Computed values

formula & symmetry & theory & formation energy from the elements [eV atom⁻¹] \\
\hline
Rb4LiAlO4 & I222 & DFT (r2SCAN) & -1.9 \\
Pa4Ge9Si3 & P4/mmm & DFT (r2SCAN) & -0.4 \\